Simulation summary

Crystal; Method; Remark; ETS − EIS, with the adsorbed reactant as initial state [eV]
reaction cyclo[C(CH3)(CHC(CH3)(O))OSi]* → SiC(CH3)(CHC(CH3)(O))(O)* on Rh(100); r²SCAN+rVV10//rev-vdW-DF2; "the same calculation in rev-vdW-DF2 missed its lab check; further bonds break past the saddle"; 2.23